Simulation summary

AlAs7Ga2In5P [Pm, no. 6], (100)-plane biaxial strain: -4.5%, cell clamped out of plane; B3PW91; calculated direct band gap 1.402 eV